Calculated properties

Compound  Space group  Case  Method  Remark  Result  expt.
In3Ga5P2As6  #1  Si substitutional on In (SiIn) (site 3 of 3), 1 out of 6  DFT-r2SCAN  doubtful  substitution energy 1.18 eV  -
Bi2PoSe2  #160  -  vdW-DF-C09  doubtful: the gap is so narrow that the bands may be inverted  hole mass (harmonic mean over directions) 0.191 m_e  -
Sc3NbO  #166  Bi substitutional on Nb (BiNb), 1 out of 7  DFT-r2SCAN  -  density of states within about 0.4 eV of the Fermi level 0.823 states/eV per atom  -
Y2SSeH2  P-3m1  (11-20) surface, 3.8 Å film  r2SCAN+rVV10  -  electron affinity 4.18 eV  -
Ga4As3N  #221  -  BLYP  -  density of states within about 0.4 eV of the Fermi level 0.518 states/eV per atom  -
Ca2GaAl2  #12  (010)-oriented surface, 6.7 Å thick film  r2SCAN+SOC  doubtful: it includes the strain energy of another functional's geometry  surface energy 0.94 J/m²  -
Y3MgZnGa  Cm  -  DFT-PBEsol  -  bulk modulus 60 GPa  -
CrIr3  #221  (111)-oriented surface, 6.5 Å thick film  r2SCAN+SOC  doubtful  work function 5.15 eV  -
NaScIn2Cl6  #146  Hg substitutional on In (HgIn) (site 2 of 2), 1 out of 8  WC  doubtful: it includes the strain energy of another functional's geometry  substitution energy 1.49 eV  -
Ti6GeSi2  P-62m  (10-10) surface, 5.9 Å film  DFT-r2SCAN  -  surface energy 2.52 J/m²  -
cubic barium stannate  #221  Hf substitutional on Sn (HfSn), 1 out of 8  DFT-HSE06  -  calculated widest gap near the Fermi level 3.262 eV; calculated gap between filled and empty levels 3.262 eV  undoped BaSnO3 (perovskite, Pm-3m): band gap 3.1 eV
Y6Rh5Pd  Cmmm  neutral Y vacancy (next to 2 Pd and 6 Rh), 36-atom cell  DFT-PBEsol  -  density of states within about 0.4 eV of the Fermi level 0.496 states/eV per atom  -